First-principles data

1. rhombohedral TaW2B6 (R-3m), -0.5% strain applied along the [11-20] axis: WC electronic DOS in a window of about ±0.2 eV centered on the Fermi energy 0.303 states/eV per atom